DFT results

- LaYO₃ (100) with a PdCoO₂ (011̄2) overlayer, lattice match 2: r2SCAN+rVV10 (remark: this method failed a lab check: work of separation) work of separation W_sep 1.77 J/m^2
- Si (110) with a Cs₂O (101̄4) overlayer, lattice match 4: r2SCAN+rVV10 work of separation W_sep 0.978 J/m^2, smallest cross-interface atomic separation 1.59 Å, interface dipole potential step ΔV -3.16 eV
- Xe (111) with a WS₂ (0001) overlayer: r2SCAN+rVV10 work of separation W_sep 0.166 J/m^2, smallest cross-interface atomic separation 3.86 Å, interface dipole potential step ΔV 0.0866 eV
- tetragonal ZrO₂ (001) with a ZrSe₃ (001) overlayer: r2SCAN+rVV10 work of separation W_sep 0.362 J/m^2, smallest cross-interface atomic separation 3.21 Å, interface dipole potential step ΔV -0.477 eV
- CuInS₂ (101) with a ZrSe₂ (0001) overlayer: r2SCAN+rVV10 work of separation W_sep 0.222 J/m^2, smallest cross-interface atomic separation 2.46 Å, interface dipole potential step ΔV 0.0216 eV
- Mo (100) with a Nb₃Se₄ (101̄0) overlayer: r2SCAN+rVV10 work of separation W_sep 2.47 J/m^2, smallest cross-interface atomic separation 2.47 Å, ΔΦ (Nb₃Se₄ relative to Mo) -0.510 eV
- hexagonal BN (0001) with a CaGa₄O₇ (201̄) overlayer, lattice match 2: r2SCAN+rVV10 work of separation W_sep 0.323 J/m^2, smallest cross-interface atomic separation 2.83 Å, interface dipole potential step ΔV 0.213 eV
- I-42d CdGeAs2(110) on P-3m1 CaMg2N2(10-11): r2SCAN+rVV10 work of separation W_sep 0.824 J/m^2, smallest cross-interface atomic separation 2.00 Å, interface dipole potential step ΔV 2.05 eV
- Cu (110) with a PtCoO₂ (011̄2) overlayer, lattice match 2: r2SCAN+rVV10 work of separation W_sep 2.20 J/m^2, smallest cross-interface atomic separation 1.97 Å, ΔΦ (PtCoO₂ relative to Cu) 0.438 eV
- Cu₂ZnSnS₄ (100) with a CuAlS₂ (110) overlayer: r2SCAN+rVV10 work of separation W_sep 0.642 J/m^2, smallest cross-interface atomic separation 2.14 Å, interface dipole potential step ΔV 0.509 eV
- NbP (103) with a TaB (111) overlayer: r2SCAN+rVV10 work of separation W_sep 3.39 J/m^2, smallest cross-interface atomic separation 1.92 Å, ΔΦ (TaB relative to NbP) -0.593 eV
- P21 HfZrO4(10-2) [ferroelectric hafnia (210)] on P63mc ZnO(11-20): r2SCAN+rVV10 work of separation W_sep 1.55 J/m^2, smallest cross-interface atomic separation 1.97 Å, interface dipole potential step ΔV 0.336 eV
- Mo₂C (101) with a Pt₂Te₃ (0001) overlayer: r2SCAN+rVV10 work of separation W_sep 1.90 J/m^2, smallest cross-interface atomic separation 2.70 Å, ΔΦ (Pt₂Te₃ relative to Mo₂C) 0.667 eV
- Co₂Al₉ (101) with a Ti₅Al₂C₃ (0001) overlayer: r2SCAN+rVV10 work of separation W_sep 3.86 J/m^2, smallest cross-interface atomic separation 2.40 Å, ΔΦ (Ti₅Al₂C₃ relative to Co₂Al₉) 0.534 eV
- hexagonal Si₃N₄ (101̄0) with a ZnSnP₂ (110) overlayer: r2SCAN+rVV10 work of separation W_sep 1.72 J/m^2, smallest cross-interface atomic separation 1.69 Å, interface dipole potential step ΔV -0.411 eV
- WSe₂ (0001) with a hexagonal MoS₂ (0001) overlayer: r2SCAN+rVV10 work of separation W_sep 0.386 J/m^2, smallest cross-interface atomic separation 3.59 Å, interface dipole potential step ΔV 0.220 eV